First-principles data

According to r2SCAN+rVV10, from the optical spectrum, Ta2Te (space group P4/nmm) has an ωp,intra of 2.38 eV.